First-principles data

Within revPBE, Si substituting for Ga in Al3GaO6 in R3 (1 in 4) (remark: doubtful: it includes the strain energy of another functional's geometry) is found to have a ΔE$_{sub}$ of 1.61 eV.
Within PET-OMat-S (machine-learned potential), P substituting for S in Pt3S2Se4 in C2/m (1 in 6) (remark: doubtful: it includes the strain energy of another functional's geometry) is found to have a ΔE$_{sub}$ of 0.22 eV.
Within LDA, a Pb atom occupying an In lattice site in Sc$_2$InN$_3$ in #164 (biaxially strained by +3% in the (0001) plane ({111} in cubic notation), substituted fraction 1/4) is found to have a ΔE$_{sub}$ of 2.41 eV.
Within PBEsol, a Sb atom occupying a Si lattice site (site 2 of 2) in SiGe in #24 (1 out of 16) is found to have a ΔE$_{sub}$ of 0.86 eV.
N substituting for O (next to 3 Mg and 1 Zn) in MgZn2O3 in P3m1 (1 in 12) was studied in PBEsol, where its ΔE$_{sub}$ equals 5.61 eV.
Within PBE, N substituting for C (site 3 of 6) in TaSiC2 in P3m1 (1 in 18) (remark: doubtful: it includes the strain energy of another functional's geometry) is found to have a ΔE$_{sub}$ of -1.77 eV.
Within PET-OMat-S (machine-learned potential), a Ba atom occupying a Ca lattice site in cotunnite-type CaH$_2$ in #62 (1 out of 8) is found to have a ΔE$_{sub}$ of 0.75 eV.
Within MACE-MPA-0 (machine-learned potential), a P atom occupying a N lattice site (site 2 of 2) in Nb$_4$CN$_2$ in #119 (1 out of 10) is found to have a ΔE$_{sub}$ of 1.78 eV.
Within LDA, Nb substituting for W in Ta2W2CN3 in Cmm2 (1 in 8) is found to have a ΔE$_{sub}$ of -1.91 eV.
A substitutional Cd dopant in In in #225 (1 out of 27) was studied in PET-OMAD-S (machine-learned potential), where its ΔE$_{sub}$ equals 0.06 eV.
Within PBEsol, a Zr atom occupying a vanadium lattice site in rock-salt VC in #225 (1 out of 16) is found to have a ΔE$_{sub}$ of 0.46 eV.
Ga substituting for Si (next to 2 Ge, 3 Mo, 3 Si and 2 W) in W2MoGe2Si4 in Cm (1 in 12) was studied in PBEsol, where its ΔE$_{sub}$ equals 0.55 eV.